ωB97X-D3(BJ) (ωB97X-V for some structures) predicts that the product complex of the gas-phase ligand exchange Mo(N(CH3)2)4 + BH3 → MoH(N(CH3)2)3 + BH2N(CH3)2 (singlet state) has an entropy minus the summed entropies of the isolated reactants, all at 1 bar and 298 K of -176.4 J/(mol K).

DFT (r2SCAN) predicts that an isolated [110] nanowire with a diameter of 0.63 nm, made of Ir (space group Fm-3m) (6-atom repeat unit) (remark: this method missed its lab check on elements' work functions; the relaxation wasn't fully converged; magnetic here, unlike the bulk, perhaps spuriously) has a work function Φ of 5.15 eV.

PBE0-D3(BJ)//ωB97X-D3(BJ) predicts that the gas-phase dissociation GaMe(NEt2) → GaMe + NEt2 (remark: not checked against measurements) has a bond strength (BDE, 0 K) of 1.50 eV.

RPBE predicts that ordered Ti-for-Ge substitution (1 per 16 Ge sites) in Ge (space group Fd-3m) (neutral Ge15Ti supercell, space group F-43m, uniaxial tension along [111], all other stress components relaxed) (remark: not checked against measurements; earlier instabilities weren't tested) has an ideal tensile strength (first maximum of the true stress) of 9.94 GPa, a critical engineering strain ε_c at peak tensile stress of 19.1 % and a relative change in theoretical tensile strength σ_th vs. the pure host of -8.8 %.

B2GP-PLYP-D3(BJ)//ωB97X-D3(BJ) gives the gas-phase ion-pair formation e⁻ + SnMe2(SiH3) → SnMe(SiH3)⁺ (rearranged) + CH3⁻ + e⁻ (remark: not checked against measurements) an E_th (thermochemical, 0 K) of 8.84 eV.

ωB97M-V//ωB97X-D3(BJ) predicts that the gas-phase ion-pair formation e⁻ + GeMe3I → GeMe2I⁺ + CH3⁻ + e⁻ (remark: not checked against measurements) has an E_th (thermochemical, 0 K) of 10.05 eV.

DD-r2SCAN predicts that an O vacancy in o-HfO2 (space group Pca21) (4-fold Hf-coordinated O site, mean distance 2.18 Å, total magnetic moment 0 μB for q = 0 and 1 μB for q = -1) (remark: from an extrapolated curve; such barriers missed their lab check, and real ones can be far lower) has a classical electron trapping barrier from configuration-coordinate potential energy curves, defect charge 0 before capture of 0.03 eV.

hybrid DFT (HSE06) gives Cu2MgY2 (space group P4/mbm) (r2SCAN-optimized geometry) a ρλ along the a axis at constant λ of 12.1 ×10⁻¹⁶ Ω m², a resistivity–mean free path product for transport along c, constant-λ approximation of 10.9 ×10⁻¹⁶ Ω m² and a ratio λ/⟨σ⟩ of mean free path to direction-averaged conductivity (constant λ) of 11.7 ×10⁻¹⁶ Ω m².

RPBE//r2SCAN+rVV10 gives the reaction SiH2* → SiH* + H* (decomposition of an adsorbed fragment; the group's H moves to a surface Si atom that is two bonds from its site) bridging the two atoms of one dimer (Si and Si) on otherwise clean (2×1)-Si(001) with a lone P atom right below the active site (surface cell area 2.36 nm²) (remark: r2SCAN+rVV10 missed its lab check on barriers) an activation barrier of 0.64 eV and an activation energy of the reverse reaction of 0.84 eV.

optB88-vdW//rev-vdW-DF2 predicts that Ta(CH3)4Cl adsorbed on Al-terminated Al3Ta(110) (remark: the same calculation in rev-vdW-DF2 missed its lab check) has an energy of formation from Ta(s), CH4(g), HCl(g) and H2(g) of 1.12 eV.

DD-PBE0 gives the O-site F dopant in amorphous InGaZnO (In/Ga/Zn = 3/1/2) (site: O, original bonds: O–Zn 1.93 Å, O–Zn 1.94 Å, O–In 2.05 Å) (remark: a learned potential made the glass; not checked against measurements; one site in one model) an E_CBM - E(-/+) of -0.62 eV.

optB88-vdW//r2SCAN+rVV10 predicts that the reaction C4H12NSi* + H2 → C4H13NSi + H* at a full inhibitor layer of bis(dimethylamino)dimethylsilane (bound by SiMe2(NMe2)2 + H* → SiC4H12N* + C2H7N; 2.0 per nm²) on amorphous TiO2 with 4.1 OH/nm² (1.46 nm² surface unit cell) (remark: r2SCAN+rVV10 missed its lab check on layers' densities and losses; one patch of a glass that a learned potential made; the saddle covers only part of the step) has an activation energy from the adsorbed state of 2.18 eV and a transition-state energy relative to the separated reactants of 2.09 eV.